formula & symmetry & system & method & cell volume per atom [A^3/atom] \\
\hline
Ni$_3$Zn$_3$GaSb & Amm2 & (001) plane strained biaxially by -2.4% & PBEsol & 13 \\
Ti$_5$SSe$_5$Te$_4$ & P3m1 & - & PBE+D3(BJ) & 22 \\